Computed values

We ran DFT-HSE06 on an O vacancy with added H near the interface of amorphous HfO2 on amorphous Al2O3 (5.5 Å into the amorphous HfO2 from interface 1) (remark: one site in one model; a lower structure may be missing; the passivant doesn't stay bonded at the defect; includes a wider rearrangement of the stack; an unsure charge correction; not checked against measurements) and found that its hydrogen binding energy with respect to interstitial H 5.8 Å into amorphous HfO$_2$ (positive = bound), Fermi level at the valence-band maximum of amorphous HfO$_2$ is -0.16 eV and its H binding energy relative to interstitial H 5.8 Å into a-HfO$_2$, positive if bound, E$_F$ at midgap of a-HfO$_2$ is -0.16 eV.